[PBE] zinc-blende HgSe in F-43m: TO(Γ) frequency = 110 cm⁻¹ [experiment: zone-centre TO phonon = 130 cm⁻¹ (zinc blende, 298 K, resonance Raman scattering)]
[r²SCAN+rVV10] Li2ZrF6 in P-31m (remark: the highest polar mode's): TO(Γ) frequency = 499 cm⁻¹
[HSE06+D3] sodium chloride (NaCl): TO(Γ) frequency = 188 cm⁻¹ [experiment: zone-centre TO phonon = 164 cm⁻¹ (approximate, single infrared absorption band)]
[revPBE] cesium silver bismuth bromide double perovskite (remark: the highest polar mode's): TO(Γ) frequency = 113 cm⁻¹
[RPBE] calomel (mercurous chloride) (remark: it relaxed far from the starting structure; the highest polar mode's): TO(Γ) frequency = 268 cm⁻¹
[HSEsol] Cs2SO4 in Pnma (remark: the highest polar mode's): TO(Γ) frequency = 1176 cm⁻¹
[r²SCAN+rVV10] chalcostibite copper antimony disulfide in Pnma, no. 62 (remark: the highest polar mode's): TO(Γ) frequency = 347 cm⁻¹
[optB88-vdW] PbF2 in Fm-3m: TO(Γ) frequency = 115 cm⁻¹ [experiment: zone-centre TO phonon = 102 cm⁻¹ (fluorite, 298 K)]
[r²SCAN+U] ZnCr2O4 in Fd-3m (remark: the highest polar mode's): TO(Γ) frequency = 608 cm⁻¹
[PBE+U] tetragonal spinel zinc manganite (remark: the highest polar mode's): TO(Γ) frequency = 582 cm⁻¹
[HSE06] zircon lutetium orthovanadate (remark: the highest polar mode's): TO(Γ) frequency = 832 cm⁻¹
[BLYP] rhombohedral bismuth telluride (remark: it relaxed far from the starting structure; the highest polar mode's): TO(Γ) frequency = 125 cm⁻¹
[PBE0] manganese titanate-I (remark: the highest polar mode's): TO(Γ) frequency = 701 cm⁻¹
[r²SCAN0] rutile tin dioxide in P42/mnm, no. 136 (remark: the highest polar mode's): TO(Γ) frequency = 627 cm⁻¹
[r²SCAN+D3] titanium nitride (TiN): TO(Γ) frequency = 537 cm⁻¹
[RPBE] double perovskite Ba2MgWO6 in Fm-3m (remark: the highest polar mode's): TO(Γ) frequency = 549 cm⁻¹
[r²SCAN+D3] zinc-blende aluminum phosphide in F-43m, no. 216: TO(Γ) frequency = 446 cm⁻¹ [experiment: zone-centre TO phonon = 54.62 meV (zincblende, 300 K)]
[r²SCAN0] rock-salt CoO in Fm-3m: TO(Γ) frequency = 368 cm⁻¹ [experiment: zone-centre TO phonon = 349 cm⁻¹ (infrared)]
[SCAN] sodium iodide (NaI) in Fm-3m, no. 225: TO(Γ) frequency = 119 cm⁻¹ [experiment: zone-centre TO phonon = 117 cm⁻¹ (infrared reflectivity oscillator fit)]
[vdW-DF-cx] KI in Fm-3m: TO(Γ) frequency = 101 cm⁻¹ [experiment: zone-centre TO phonon = 100 cm⁻¹ (Raman scattering)]
[LDA] cubic zinc sulfide: TO(Γ) frequency = 291 cm⁻¹ [experiment: zone-centre TO phonon = 271 cm⁻¹ (cubic, 298 K, Raman scattering)]
[PBE0] Cr2O3 in R-3c (remark: the highest polar mode's): TO(Γ) frequency = 617 cm⁻¹
[SCAN] rock-salt silver fluoride: TO(Γ) frequency = 192 cm⁻¹ [experiment: zone-centre TO phonon = 5.1 THz, or 170 cm⁻¹ (NaCl structure)]
[PBE0] tetragonal potassium copper fluoride in I4/mcm, no. 140 (remark: the highest polar mode's): TO(Γ) frequency = 489 cm⁻¹
[r²SCAN0] AlN in F-43m: TO(Γ) frequency = 680 cm⁻¹ [experiment: zone-centre TO phonon = 655 cm⁻¹ (zincblende)]